First-principles data

Task: estimate the transition-state theory on rev-vdW-DF2//r²SCAN+rVV10 (no better than guessing on published processes) result for the initial uptake of bis(cyclopentadienyl)dihydridomolybdenum after the inhibitor acetylacetone (enol) (100 Pa; a layer with a one-molecule gap in each cell wherever it stays) on clean Mo(110) vs. amorphous SiO₂ with 4.1 OH/nm² (at 10 Pa precursor) (remark: this method missed its lab check on sticking probabilities; first steps on ideal surfaces, not a film's selectivity; one patch of a glass that a learned potential made; the limits are for a further step that takes 1 s or no time; the slab has a lower form; this approach missed its lab check on selectivity; uptake on Mo(110) may be too high; uptake on SiO2 may be too high).
Answer: minimum log10 ratio of the uptake rate on Mo(110) to that on SiO₂ at 150 °C -14.7, minimum log10 ratio of the uptake rate on Mo(110) to that on SiO₂ at 250 °C -12.0, upper bound of log_10(r_Mo(110)/r_SiO₂), r = uptake rate, at 150 °C -11.7 and upper bound of log_10(r_Mo(110)/r_SiO₂), r = uptake rate, at 250 °C -9.6